Computed values

LaYBiSe (space group Cm) by PET-MAD-S 1.6 (machine-learned potential) → largest normal-mode wavenumber at the simulation cell's Brillouin-zone center 152.9 cm⁻¹
Fr<sub>2</sub>PdPtH<sub>4</sub> (space group Amm2) by PBEsol+SOC → density of states N(E) averaged over approximately E<sub>F</sub> ± 0.4 eV 0.079 states/eV per atom